First-principles data

the gas-phase dissociative ionization e⁻ + NiCl2(C2H4) → NiCl2⁺ + C2H4 + 2 e⁻ by B2GP-PLYP-D3(BJ)//ωB97X-D3(BJ) (remark: not checked against measurements; a ground state's spin is unsure) → thermochemical threshold at 0 K 12.05 eV
dissociative electron ionisation of an isolated BCl₃(OH₂) molecule into BCl₂(OH₂)⁺, atomic chlorine and 2 outgoing electrons by r2SCAN-D4//ωB97X-D3(BJ) (remark: not checked against measurements) → thermochemical threshold at 0 K 10.62 eV
gas-phase dissociative ionization e⁻ + AsHMe2 → AsMe2⁺ + H + 2 e⁻ by PBE0-D3(BJ)//ωB97X-D3(BJ) (remark: not checked against measurements) → thermochemical threshold at 0 K 10.81 eV
gas-phase dissociative electron attachment e⁻ + CH2C≡CH → CHCCH⁻ + H, parent molecule: propargyl radical by r2SCAN-D4//ωB97X-D3(BJ) (remark: not checked against measurements) → thermochemical threshold at 0 K 2.88 eV
dissociative attachment process e + SiClI → Cl + SiI⁻ in the gas phase by r2SCAN-D4//ωB97X-D3(BJ) (remark: not checked against measurements) → thermochemical threshold at 0 K 2.65 eV
gas-phase dissociative ionization e⁻ + SnMe3(vinyl) → SnMe3 + C2H3⁺ + 2 e⁻ by B2GP-PLYP-D3(BJ)//ωB97X-D3(BJ) (remark: not checked against measurements) → thermochemical threshold at 0 K 11.89 eV
gas-phase dissociative electron attachment e⁻ + SeHMe → SeH⁻ + CH3 by r2SCAN-D4//ωB97X-D3(BJ) (remark: not checked against measurements) → thermochemical threshold at 0 K 0.37 eV
gas-phase dissociative ionization e⁻ + SbCl2(SMe) → SbCl2 + SMe⁺ + 2 e⁻ by ωB97M-V//ωB97X-D3(BJ) (remark: not checked against measurements) → thermochemical threshold at 0 K 11.69 eV
gas-phase dissociative ionization e⁻ + Mo(MeCp)(CO)2 → Mo(MeCp)(CO)⁺ + CO + 2 e⁻ by B2GP-PLYP-D3(BJ)//ωB97X-D3(BJ) (remark: not checked against measurements) → thermochemical threshold at 0 K 8.54 eV
polar dissociation of an isolated GaOBr molecule to GaBr⁺ and O⁻ by electron impact by PBE0-D3(BJ)//ωB97X-D3(BJ) (remark: not checked against measurements) → thermochemical threshold at 0 K 11.13 eV
gas-phase dissociative ionization e⁻ + Si(allyl)(OMe)3 → Si(OMe)3⁺ + allyl + 2 e⁻ by r2SCAN-D4//ωB97X-D3(BJ) (remark: not checked against measurements) → thermochemical threshold at 0 K 9.25 eV
O⁺ fragment ion production via e⁻ + TaOBr₂ → TaBr₂ + O⁺ + 2e⁻ in the gas phase by PBE0-D3(BJ)//ωB97X-D3(BJ) (remark: not checked against measurements; a ground state's spin is unsure) → thermochemical threshold at 0 K 21.75 eV
dissociative ionization of gaseous FeBr by electron impact to give Fe + Br⁺ + 2 e⁻ by CCSD(T)//ωB97X-D3(BJ) (remark: not checked against measurements; includes a large, rough spin-orbit shift; a ground state's spin is unsure) → thermochemical threshold at 0 K 14.50 eV
dissociative electron ionisation of an isolated AlCl₂(OH₂) molecule into AlCl(OH₂)⁺, atomic chlorine and 2 outgoing electrons by PBE0-D3(BJ)//ωB97X-D3(BJ) (remark: not checked against measurements) → thermochemical threshold at 0 K 11.09 eV
O⁺ fragment ion production via e⁻ + NbOCl₂ → NbCl₂ + O⁺ + 2e⁻ in the gas phase by PBE0-D3(BJ)//ωB97X-D3(BJ) (remark: not checked against measurements) → thermochemical threshold at 0 K 20.94 eV
dissociative electron ionisation of an isolated GaH₂(NH₂) molecule into GaH(NH₂)⁺, atomic hydrogen and 2 outgoing electrons by B2GP-PLYP-D3(BJ)//ωB97X-D3(BJ) (remark: not checked against measurements) → thermochemical threshold at 0 K 10.17 eV